DFT results

With r²SCAN+rVV10, we obtain for a short-circuited RuAl(001)/Al0.67Sc0.33N(0001)/RuAl(001) capacitor with a wurtzite film and Ru-terminated electrodes (8 cation planes thick, ordered alloy with zigzag chains of the rarer cation, CsCl-type RuAl strained to fit the film, abrupt single-domain model, polarized from bottom to top, with one N moved from the film's outermost layer into the electrode at the top interface, one per 83 Å², neutral cell, planes counted from the interface that the polarization points away from) (remark: not checked against measurements; the electrode is strained by up to 5.5%) a defect-induced band shift in cation layer 1 with respect to the Fermi level of -0.04 eV, a defect-induced band shift in cation layer 2 with respect to the Fermi level of -0.10 eV, a defect-induced band shift in cation layer 3 with respect to the Fermi level of -0.16 eV, a defect-induced band shift in cation layer 4 with respect to the Fermi level of -0.21 eV, a defect-induced band shift in cation layer 5 with respect to the Fermi level of -0.25 eV and a defect-induced band shift in cation layer 6 with respect to the Fermi level of -0.28 eV.